DFT results

Within DFT (r2SCAN), B on the Si site in wurtz-stannite FeCu2SiS4 (1 of 4 replaced) is found to have a unit-cell parameter a of 7.307 Å, a lattice parameter b of 6.304 Å, a c of 6.052 Å, a mean dopant-site bond length (CN = 4) of 1.950 Å and a ΔV/V (per-atom volumes) of -2.562 %.
The (110) surface of La4Ag3Cu in P4/mmm (13.1 Å film) was studied in hybrid DFT (HSE06), where its calculated bandgap equals 0.0 eV.
W on the Hf site in Ru3Zr2Hf in P4/mmm (1 of 4 replaced) was studied in DFT (r2SCAN), where its unit-cell parameter a equals 3.234 Å, its c equals 9.717 Å, its mean dopant-site bond length (CN = 8) equals 2.752 Å and its ΔV/V (per-atom volumes) equals -1.165 %.
Within r2SCAN+rVV10, a neutral missing O atom in MnZnAsO in P4mm (calculated in a cell of 32 atoms) is found to have a net spin magnetisation per cell of 0.000 μ_B and a max. atomic spin moment ms of 3.872 μ_B.
Fr2PoCl4Br2 in I4/mmm was studied in hybrid DFT (HSE06), where its calculated Eg^dir equals 4.130 eV.
V2RbCsN4 in F-43m was studied in BEEF-vdW, where its arithmetic mean of the Voigt and Reuss shear moduli equals 41.56 GPa, its aggregate Young's modulus Y (VRH) equals 109.5 GPa, its single-crystal elastic constant C11 equals 136.2 GPa, its single-crystal elastic constant C12 equals 82.19 GPa, its single-crystal elastic constant C44 equals 55.48 GPa and its polycrystalline Poisson's ratio ν (Hill average) equals 0.318.
Within hybrid DFT (HSE06), the (100) surface of RbCaCl3 in P4/mbm (11.1 Å film) is found to have a calculated Eg^dir of 6.119 eV.
In5Ga3NAs7 in R3 was studied in DFT (r2SCAN), where its crystallographic density Dx equals 6.077 g/cm3, its avg. NN distance rNN equals 2.413 Å, its unit-cell parameter a equals 10.04 Å, its c equals 12.41 Å, its average Ga nearest-neighbor distance equals 2.095 Å and its average In nearest-neighbor distance equals 2.514 Å.
Within DFT (r2SCAN), the neutral F interstitial in Al2In3N3As2 in Cm (calculated in a cell of 30 atoms) is found to have a near-Fermi-level density of states (DOS, window half-width ≈ 0.4 eV) of 0.069 states/eV per atom.
Ru on the Ga site in zinc-blende gallium mononitride in F-43m (1 of 16 replaced) was studied in DFT (PBEsol), where its net spin magnetisation per cell equals 0.926 μ_B and its max. atomic spin moment ms equals 0.367 μ_B.
Within WC, CuPt-ordered InP0.5As0.5 (remark: doubtful: it includes the strain energy of another functional's geometry) is found to have a ΔHf of -0.2 eV/atom.
Within hybrid DFT (HSE06), a neutral Sr-on-Mn antisite in MnSr2S2F2 in P-4m2 (calculated in a cell of 28 atoms) is found to have a calculated maximum bandgap in the neighbourhood of the Fermi energy of 3.780 eV, a calculated E_LUMO − E_HOMO of 3.780 eV, a net spin magnetisation per cell of 5 μ_B and a max. atomic spin moment ms of 4.272 μ_B.
Within DFT (PBEsol), the (110) face of zinc(II) bromide in I-42d (8.2-Å-thick slab) is found to have a surface formation energy of 0.2 J m⁻².
Within DFT (r2SCAN), AlSc2Y in P4/mmm is found to have a near-Fermi-level density of states (DOS, window half-width ≈ 0.4 eV) of 1.190 states/eV per atom.
The (001) face of Al6Rh5Ru in Immm (12.6-Å-thick slab) was studied in optB88-vdW (remark: doubtful: it includes the strain energy of another functional's geometry), where its surface formation energy equals 2.2 J m⁻².
The (10-11) face of GaMg3 in R-3m (10.4-Å-thick slab) was studied in DFT (r2SCAN) (remark: doubtful: the cells may differ in a second way, such as a distortion that only some of them made, so their differences needn't come from the stated change), where its surface formation energy equals 0.7 J m⁻².
Within HSE12, a neutral missing Al atom (site 5 of 5) in Al5InN4P2 in Cm (calculated in a cell of 36 atoms) is found to have a near-Fermi-level density of states (DOS, window half-width ≈ 0.4 eV) of 0.090 states/eV per atom.
Within DFT (PBEsol), the (110) surface of TiCu2Ga in Fm-3m (4.2 Å film) is found to have a surface formation energy of 1.8 J m⁻².
CuMnBr6 in C2/m was studied in SOGGA11 (remark: doubtful: the cells may differ in a second way, such as a distortion that only some of them made, so their differences needn't come from the stated change), where its near-Fermi-level density of states (DOS, window half-width ≈ 0.4 eV) equals 0.683 states/eV per atom and its spin polarization near the Fermi level equals -1.35 %.
Within DFT-LDA, the (101) surface of MgSc5Ni4 in P4/mmm (12.4 Å film) is found to have a near-Fermi-level density of states (DOS, window half-width ≈ 0.2 eV) of 0.847 states/eV per atom.
Co8Mn4V3Ta in Pm-3m was studied in MACE-MPA-0 (machine-learned potential), where its ΔHf equals -0.1 eV/atom.
Within PBEsol+DMFT, the (0001) surface of CrPt3 in P63/mmc (6.7 Å film) is found to have a maximum PM-phase persistent d-shell moment of 4.228 μ_B and a largest equal-time local magnetic moment of any d shell of 4.332 μ_B.
Ag4SiGeTe6 in Cm was studied in DFT (r2SCAN), where its ΔHf equals -0.1 eV/atom.
The (10-10) surface of Sc3ZnAl3Si2 in P-62m (17.4 Å film) was studied in DFT (PBEsol), where its near-Fermi-level density of states (DOS, window half-width ≈ 0.2 eV) equals 0.486 states/eV per atom.
Within SevenNet-l3i5 (machine-learned potential), Hf2ZrPd4Si4 in Immm is found to have a ΔHf of -0.9 eV/atom.
Within DFT (r2SCAN), a neutral native vanadium interstitial in VMo3Te8 in Pmm2 (calculated in a cell of 24 atoms) is found to have a near-Fermi-level density of states (DOS, window half-width ≈ 0.4 eV) of 0.216 states/eV per atom, a spin polarization near the Fermi level of -21.00 %, a net spin magnetisation per cell of 0.984 μ_B and a max. atomic spin moment ms of 0.776 μ_B.
A neutral Al-on-Ni antisite (next to 3 Al, 4 Hf and 4 Ni) in Hf2Ni3CuAl2 in P3m1 (32-atom cell, from the pure elements) was studied in DFT (PBEsol), where its defect formation energy equals 0.7 eV.
Within vdW-DF2, Al on the Cd site in GaCd2CuTe4 in I-42m (1 of 8 replaced) (remark: doubtful: it includes the strain energy of another functional's geometry) is found to have an energy of substitution of -0.1 eV.
Within r2SCAN+D3(BJ), a neutral C interstitial in PdCu5Zn6 in Cmmm (36-atom cell) is found to have a near-Fermi-level density of states (DOS, window half-width ≈ 0.4 eV) of 0.258 states/eV per atom.
Au on the In site in Bi2Te3-type indium sesquitelluride in R-3m (12.5% Au substitution) was studied in DFT-LDA, where its near-Fermi-level density of states (DOS, window half-width ≈ 0.4 eV) equals 0.418 states/eV per atom.
A neutral Cs interstitial in Cs3Ag3P2 in R-3m (32-atom cell, from the pure elements) was studied in hybrid DFT (HSE06) (remark: doubtful: it includes the strain energy of another functional's geometry), where its defect formation energy equals 2.9 eV.
Within hybrid DFT (HSE06), the (10-10) face of Pd6Ge2S in P-62m (17.9-Å-thick slab) is found to have a calculated bandgap of 0.0 eV.